Simulation summary

With r²SCAN, we obtain for a Zn atom (bonded to 3 O; to 4 O without the defect; 3.58 Å from the defect) at an O vacancy holding one H (charge -1; as H on metal; the missing O was bonded to 2 In and 1 Zn; nearest metals In at 1.9 Å, In at 2.0 Å, In at 2.6 Å, Ga at 3.2 Å and Ga at 3.3 Å) in amorphous InGaZnO4 (cooled at 270 K/ps) (remark: not checked against measurements; a learned potential made the glass; metals trap two of the electrons, and in HSE06 such forms are almost never as stable as charge +1; includes a lasting rearrangement of the glass; without the cell's charged background, about 0.2 eV higher per unit of positive charge; with the core hole its sign may differ) an initial-state ΔBE(Zn 1s) vs. the Zn mean in the defect-free film of 0.54 eV and an initial-state chemical shift of the Zn 1s XPS binding energy from the same atom's defect-free value of 1.28 eV.